Si(100)-(2×1), with one H on each dimer atom, etch step (*Si)2(*SiH)SnF + HF(g) + H2O(g) → (*Si)(*SiH)SnF2 + *SiH + H2O(g) (HF breaking the Sn-Si back bond, with H2O as the proton's relay; Sn in place of the reacting Si atom), 1.18 nm² cell | ωB97M-V//r2SCAN+rVV10 (remark: r2SCAN+rVV10 missed its lab check on barriers) | activation barrier (from the adsorbed state) 1.91 eV | transition-state energy (relative to the separated reactants) 0.84 eV | reverse barrier (from the adsorbed products) 1.42 eV
the reaction C2H2* + O* → CHC* + OH* on Ru(10-15) | harmonic transition-state theory on optB88-vdW//rev-vdW-DF2 (remark: the same calculation in rev-vdW-DF2 missed its lab check on barriers) | log10 of the forward rate constant in s⁻¹ (200 °C, per site at unit coverages) -3.2 | log10 of the forward rate constant in s⁻¹ (300 °C, per site at unit coverages) -0.4 | log10 of the forward rate constant in s⁻¹ (400 °C, per site at unit coverages) 1.6 | log10 of the backward rate constant in s⁻¹ (300 °C, per site at unit coverages) -2.0
amorphous InGaZnO₄ quenched at 3 K/ps, O atom (bonded to 1 In, 1 Ga and 1 Zn; to 1 In, 1 Ga and 2 Zn without the defect; 2.62 Å from the defect) at interstitial H (charge -1; as H on metal; nearest metals Zn at 1.6 Å, Zn at 1.7 Å, Ga at 2.7 Å, In at 2.9 Å and In at 3.3 Å) | r2SCAN (remark: such values missed their lab check; a learned potential made the glass; usually not the lowest form at this charge) | quadrupole coupling C_Q of ¹⁷O 5.35 MHz | field-gradient asymmetry η 0.37
polar orthorhombic Pca21 phase of ZrO₂ in which strontium replaces 6.25% of the cations, filling consecutive cation planes normal to c one at a time, and 3.12% of the oxygen atoms are removed for charge balance, stress-free Zr₃₀Sr₂O₆₂ supercell, uniform polarization switching with interchange of the polar and nonpolar layers | r2SCAN+rVV10 (remark: not checked against measurements) | switching barrier 70.9 meV per formula unit | energy of the reversed state relative to the start, with the dopants left in place 55.9 meV per formula unit | spontaneous polarization (half the charge switched along c) 44.8 μC/cm²